PW91 predicts that PbCaTi2O6 [I-42m] (remark: doubtful) has a harmonic mean of the directional hole effective masses of 0.995 m_e.
DFT-PBE predicts that a 2D slab of SnBiSbTe4 has a harmonic mean of the directional hole effective masses of 0.723 m_e.
DFT-PBE predicts that FeSi-type OsSi [P213] (remark: doubtful) has a harmonic mean of the directional hole effective masses of 1.189 m_e.
LAK predicts that Au3PS4 [Pmn21] (at the lattice parameters of Ag3PS4) has a harmonic mean of the directional hole effective masses of 0.820 m_e.
DFT (r2SCAN) predicts that Si5GeN8 [Cc] (-2.4% uniaxial strain along [100]) has a harmonic mean of the directional hole effective masses of 1.476 m_e, a total energy per atom referenced to zero strain of 6.736 meV per atom and a σ_uniaxial (tensile > 0) of -8.141 GPa.
rSCAN gives Al4P3As [I-42m] (+0.5% biaxial strain in the (001) plane) a harmonic mean of the directional hole effective masses of 0.390 m_e, a total energy per atom referenced to zero strain of 0.419 meV per atom and a ⟨σ∥⟩ (tension positive) of 0.664 GPa.
DFT-PBEsol gives Ba2CaTi3O9 [Amm2] ((001) in-plane biaxial strain of -0.75%) a harmonic mean of the directional hole effective masses of 1.249 m_e.
revPBE+D3(BJ) predicts that Sn2GeSi3N8 [Pm] (+2.25% biaxial strain in the (001) plane) has a harmonic mean of the directional hole effective masses of 1.966 m_e.
DFT-PBEsol predicts that ilmenite-type CdSnO3 ([0001] axis strained uniaxially by +0.8%) (remark: doubtful) has a harmonic mean of the directional hole effective masses of 2.399 m_e.
DFT (r2SCAN) gives ordered Sc0.25Al0.75N [Cm] ((100) in-plane biaxial strain of +1%) a harmonic mean of the directional hole effective masses of 2.463 m_e, a total energy per atom referenced to zero strain of 2.263 meV per atom and a ⟨σ∥⟩ (tension positive) of 3.276 GPa.
DFT-PBEsol gives YGaAl2N4 [Pm] a harmonic mean of the directional hole effective masses of 2.268 m_e.
DFT-PBEsol gives ZrGeO4 [P-4m2] (external pressure of 3 GPa) (remark: doubtful) a harmonic mean of the directional hole effective masses of 1.525 m_e.